Computed values

Compound, Space group, Case, Theory, Remark, Result
Sr-Pd compound Sr2Pd, "Pnma, #62", "r2SCAN structure, axes b < a < c", HSE06, -, ballistic conductance per unit area across the (001) plane 0.210 ×10¹⁵ S/m²; ballistic conductance per unit area across the (100) plane 0.188 ×10¹⁵ S/m²; ballistic conductance per unit area across the (010) plane 0.181 ×10¹⁵ S/m²; ballistic conductance per unit area across the (110) plane 0.191 ×10¹⁵ S/m²; ballistic conductance per unit area across the (101) plane 0.199 ×10¹⁵ S/m²; ballistic conductance per unit area across the (011) plane 0.194 ×10¹⁵ S/m²
Pt-Ga compound Pt3Ga7, "Im-3m, #229", r2SCAN structure, HSE06, -, ballistic conductance per unit area across the (001) plane 0.446 ×10¹⁵ S/m²; ballistic conductance per unit area across the (110) plane 0.413 ×10¹⁵ S/m²; ballistic conductance per unit area across the (111) plane 0.419 ×10¹⁵ S/m²
lanthanum nickel phosphide LaNi5P3, "Cmcm, #63", "r2SCAN structure, axes a < c < b", r2SCAN, -, ballistic conductance per unit area across the (001) plane 0.373 ×10¹⁵ S/m²; ballistic conductance per unit area across the (100) plane 0.467 ×10¹⁵ S/m²; ballistic conductance per unit area across the (010) plane 0.366 ×10¹⁵ S/m²; ballistic conductance per unit area across the (110) plane 0.462 ×10¹⁵ S/m²; ballistic conductance per unit area across the (101) plane 0.468 ×10¹⁵ S/m²; ballistic conductance per unit area across the (011) plane 0.393 ×10¹⁵ S/m²
Ta2Si, I4/mcm, -, r2SCAN with spin–orbit coupling, not checked against measurements, "ballistic conductance per unit area across the (001) plane 0.358 ×10¹⁵ S/m²; ballistic conductance per unit area across the (100) plane 0.285 ×10¹⁵ S/m²; ballistic conductance per unit area across the (110) plane 0.291 ×10¹⁵ S/m²; ballistic conductance per unit area across the (101) plane 0.333 ×10¹⁵ S/m²; ballistic conductance per unit area across the (111) plane 0.333 ×10¹⁵ S/m²; mean ballistic G/A, averaged over all planes 0.321 ×10¹⁵ S/m²"
Lu-Cu-Ga compound Lu3Cu3Ga8, "Immm, #71", "r2SCAN structure, axes a < b < c", r2SCAN, -, ballistic conductance per unit area across the (001) plane 0.233 ×10¹⁵ S/m²; ballistic conductance per unit area across the (100) plane 0.317 ×10¹⁵ S/m²; ballistic conductance per unit area across the (010) plane 0.324 ×10¹⁵ S/m²; ballistic conductance per unit area across the (110) plane 0.315 ×10¹⁵ S/m²; ballistic conductance per unit area across the (101) plane 0.310 ×10¹⁵ S/m²; ballistic conductance per unit area across the (011) plane 0.316 ×10¹⁵ S/m²
Ti2AlC MAX phase, -, -, LAK, not checked against measurements, "ballistic conductance per unit area across the (0001) plane 0.187 ×10¹⁵ S/m²; ballistic conductance per unit area across the (10-10) plane 0.546 ×10¹⁵ S/m²; ballistic conductance per unit area across the (11-20) plane 0.526 ×10¹⁵ S/m²; ballistic conductance per unit area across the (10-11) plane 0.542 ×10¹⁵ S/m²; mean ballistic G/A, averaged over all planes 0.458 ×10¹⁵ S/m²"
zirconium niobium phosphide ZrNbP, "Pnma, #62", "r2SCAN structure, axes b < a < c", HSE06, -, ballistic conductance per unit area across the (111) plane 0.341 ×10¹⁵ S/m²
niobium copper silicide Nb4CuSi, "P4/mcc, #124", r2SCAN structure, r2SCAN, -, ballistic conductance per unit area across the (001) plane 0.673 ×10¹⁵ S/m²; ballistic conductance per unit area across the (100) plane 0.413 ×10¹⁵ S/m²; ballistic conductance per unit area across the (110) plane 0.428 ×10¹⁵ S/m²; ballistic conductance per unit area across the (101) plane 0.615 ×10¹⁵ S/m²; ballistic conductance per unit area across the (111) plane 0.582 ×10¹⁵ S/m²
lithium zinc germanide Li2ZnGe, "P6_3/mmc, #194", r2SCAN structure, LAK, -, ballistic conductance per unit area across the (0001) plane 0.0615 ×10¹⁵ S/m²; ballistic conductance per unit area across the (10-10) plane 0.169 ×10¹⁵ S/m²; ballistic conductance per unit area across the (11-20) plane 0.169 ×10¹⁵ S/m²; ballistic conductance per unit area across the (10-11) plane 0.158 ×10¹⁵ S/m²
niobium palladium silicide NbPdSi, "Pnma, #62", "r2SCAN structure, axes b < a < c", r2SCAN with spin–orbit coupling, -, ballistic conductance per unit area across the (111) plane 0.377 ×10¹⁵ S/m²
lithium calcium silicide LiCaSi2, "Pnma, #62", "r2SCAN structure, axes b < a < c", r2SCAN, -, ballistic conductance per unit area across the (111) plane 0.349 ×10¹⁵ S/m²
orthorhombic Cu2GeSe3, Imm2, "r2SCAN structure, axes a < c < b", r2SCAN with spin–orbit coupling, "it has a gap, or nearly one, in some functional, so may be no metal", ballistic conductance per unit area across the (111) plane 0.0730 ×10¹⁵ S/m²
Ba-Pb compound BaPb, "Cmcm, #63", "r2SCAN structure, axes c < a < b", LAK, -, ballistic conductance per unit area across the (001) plane 0.152 ×10¹⁵ S/m²; ballistic conductance per unit area across the (100) plane 0.124 ×10¹⁵ S/m²; ballistic conductance per unit area across the (010) plane 0.0594 ×10¹⁵ S/m²; ballistic conductance per unit area across the (110) plane 0.119 ×10¹⁵ S/m²; ballistic conductance per unit area across the (101) plane 0.146 ×10¹⁵ S/m²; ballistic conductance per unit area across the (011) plane 0.144 ×10¹⁵ S/m²
Heusler MgNi2In, -, r2SCAN structure, PBEsol, -, ballistic conductance per unit area across the (001) plane 0.973 ×10¹⁵ S/m²; ballistic conductance per unit area across the (110) plane 0.990 ×10¹⁵ S/m²; ballistic conductance per unit area across the (111) plane 1.03 ×10¹⁵ S/m²
Ru2B3, P63/mmc, -, r2SCAN, not checked against measurements, "ballistic conductance per unit area across the (0001) plane 0.349 ×10¹⁵ S/m²; ballistic conductance per unit area across the (10-10) plane 0.505 ×10¹⁵ S/m²; ballistic conductance per unit area across the (11-20) plane 0.538 ×10¹⁵ S/m²; ballistic conductance per unit area across the (10-11) plane 0.517 ×10¹⁵ S/m²; mean ballistic G/A, averaged over all planes 0.508 ×10¹⁵ S/m²"
hafnium nickel germanide HfNiGe, "Pnma, #62", "r2SCAN structure, axes b < a < c", HSE06, "its Fermi surface is small, so slight doping could change this greatly", ballistic conductance per unit area across the (111) plane 0.0559 ×10¹⁵ S/m²